First-principles data

amorphous HfO2 surface bearing 6.7 OH groups per nm², bis(ethylbenzene)molybdenum adsorbed, 1.19 nm² surface unit cell | transition-state theory on rev-vdW-DF2//r2SCAN+rVV10 (remark: not checked against measurements; crowded by its periodic images; one patch of a glass that a learned potential made) | Arrhenius E_des for intact molecular desorption at 250 °C 1.03 eV | common logarithm of k_des in s⁻¹ for the molecularly adsorbed species leaving intact at 150 °C 5.5 | common logarithm of k_des in s⁻¹ for the molecularly adsorbed species leaving intact at 250 °C 7.9 | common logarithm of k_des in s⁻¹ for the molecularly adsorbed species leaving intact at 350 °C 9.5 | common logarithm of k_des in s⁻¹ for the molecularly adsorbed species leaving intact at 450 °C 10.6
amorphous Al2O3 surface bearing 7.2 OH groups per nm², MoO2Cl2 adsorbed on a full inhibitor layer of (dimethylamino)dimethyl(octyl)silane (bound by SiMe2(nOct)(NMe2) + H* → SiC10H23* + C2H7N; 2.7 per nm²), 1.11 nm² surface unit cell | transition-state theory on optB88-vdW//r2SCAN+rVV10 (remark: not checked against measurements; one patch of a glass that a learned potential made; the slab has a lower form; with estimated vibrations) | Arrhenius E_des for intact molecular desorption at 400 °C 0.67 eV | common logarithm of k_des in s⁻¹ for the molecularly adsorbed species leaving intact at 250 °C 9.9 | common logarithm of k_des in s⁻¹ for the molecularly adsorbed species leaving intact at 400 °C 11.4 | common logarithm of k_des in s⁻¹ for the molecularly adsorbed species leaving intact at 550 °C 12.3
NH2/NH-terminated amorphous Si3N4 (4.3 NH2/nm², 4.3 NH/nm²), Si(NCO)4 adsorbed, 1.16 nm² surface unit cell | transition-state theory on rev-vdW-DF2//r2SCAN+rVV10 (remark: not checked against measurements; one patch of a glass that a learned potential made; the slab has a lower form) | Arrhenius E_des for intact molecular desorption at 250 °C 0.71 eV | common logarithm of k_des in s⁻¹ for the molecularly adsorbed species leaving intact at 150 °C 11.0 | common logarithm of k_des in s⁻¹ for the molecularly adsorbed species leaving intact at 250 °C 12.6
TiN(111), with a full layer of O in the places of the next N, and H on one O in three, carrying the product of O-H* + Ru(EtCp)(NC4H4) → O-Ru(EtCp)* + pyrrole, H2 adsorbed, 0.93 nm² surface unit cell | transition-state theory on r2SCAN+rVV10 (remark: not checked against measurements; the precursor's own reaction is doubtful) | Arrhenius E_des for intact molecular desorption at 250 °C 0.02 eV | log₁₀ of the Arrhenius prefactor for desorption of the intact molecule, in s⁻¹, at 250 °C 13.1 | common logarithm of k_des in s⁻¹ for the molecularly adsorbed species leaving intact at 150 °C 12.9 | common logarithm of k_des in s⁻¹ for the molecularly adsorbed species leaving intact at 250 °C 12.9 | common logarithm of k_des in s⁻¹ for the molecularly adsorbed species leaving intact at 350 °C 13.0 | common logarithm of k_des in s⁻¹ for the molecularly adsorbed species leaving intact at 450 °C 12.9
bare Ru(0001), bis(ethylcyclopentadienyl)ruthenium adsorbed on a full inhibitor layer of benzoic acid (bound by PhCOOH → C7H5O2* + ½ H2; 1.9 per nm²), 1.57 nm² cell | transition-state theory on r2SCAN+rVV10 (remark: not checked against measurements; with estimated vibrations) | Arrhenius E_des for intact molecular desorption at 250 °C 0.85 eV | log₁₀ of the Arrhenius prefactor for desorption of the intact molecule, in s⁻¹, at 250 °C 18.2 | common logarithm of k_des in s⁻¹ for the molecularly adsorbed species leaving intact at 150 °C 8.1 | common logarithm of k_des in s⁻¹ for the molecularly adsorbed species leaving intact at 250 °C 10.1 | common logarithm of k_des in s⁻¹ for the molecularly adsorbed species leaving intact at 350 °C 11.4
wurtzite CoO(0001) with 5.7 bridging OH per nm² (a model of native cobalt oxide), MoO2Cl2 adsorbed on a full inhibitor layer of aniline (bound by aniline + OH* → C6H6N* + H2O; 3.6 per nm²), less one molecule per cell,, 1.40 nm² surface unit cell | transition-state theory on optB88-vdW//r2SCAN+rVV10 (remark: not checked against measurements; this method nearly closes the oxide's gap; with estimated vibrations) | Arrhenius E_des for intact molecular desorption at 400 °C 2.11 eV | common logarithm of k_des in s⁻¹ for the molecularly adsorbed species leaving intact at 250 °C -2.6 | common logarithm of k_des in s⁻¹ for the molecularly adsorbed species leaving intact at 400 °C 1.9 | common logarithm of k_des in s⁻¹ for the molecularly adsorbed species leaving intact at 550 °C 4.8
bare W(110), tetrakis(ethylmethylamido)hafnium adsorbed on a full inhibitor layer of aniline (bound by aniline → C6H6N* + ½ H2; 2.7 per nm²), less one molecule per cell,, 1.48 nm² cell | transition-state theory on r2SCAN+rVV10 (remark: not checked against measurements; with estimated vibrations) | Arrhenius E_des for intact molecular desorption at 250 °C 1.12 eV | log₁₀ of the Arrhenius prefactor for desorption of the intact molecule, in s⁻¹, at 250 °C 20.4 | common logarithm of k_des in s⁻¹ for the molecularly adsorbed species leaving intact at 150 °C 7.1 | common logarithm of k_des in s⁻¹ for the molecularly adsorbed species leaving intact at 250 °C 9.7 | common logarithm of k_des in s⁻¹ for the molecularly adsorbed species leaving intact at 350 °C 11.4
clean (111) facet of Cu, (1,3-cyclohexadiene)(methylcyclopentadienyl)iridium adsorbed, 0.88 nm² surface unit cell | transition-state theory on r2SCAN+rVV10 | Arrhenius E_des for intact molecular desorption at 250 °C 0.83 eV | log₁₀ of the Arrhenius prefactor for desorption of the intact molecule, in s⁻¹, at 250 °C 17.2 | common logarithm of k_des in s⁻¹ for the molecularly adsorbed species leaving intact at 150 °C 7.3 | common logarithm of k_des in s⁻¹ for the molecularly adsorbed species leaving intact at 250 °C 9.2 | common logarithm of k_des in s⁻¹ for the molecularly adsorbed species leaving intact at 350 °C 10.5 | common logarithm of k_des in s⁻¹ for the molecularly adsorbed species leaving intact at 450 °C 11.4